First-principles data

Crystal & Space group & System & Functional & Remark & Electron affinity [eV] \\
\hline
(1 0 0) FeSO$_{4}$ surface & Pmn2$_{1}$ & 5.9 Å thin film & DFT-PBEsol & not the ground state & 5.0 \\